{"compound": "cubic ZrOSe", "space_group": "P2₁3, no. 198", "system": "(001) surface plane, slab thickness = 11.6 Å", "method": "GGA-PBEsol", "average nearest-neighbor distance [Å]": 2.218, "slab thickness between the outermost nuclei [Å]": 9.909, "shortest interatomic contact [Å]": 1.899}
{"compound": "B1 ZrC", "system": "(110) surface plane, slab thickness = 6.7 Å", "method": "GGA-PBE", "average nearest-neighbor distance [Å]": 2.186, "slab thickness between the outermost nuclei [Å]": 4.728, "shortest interatomic contact [Å]": 2.177}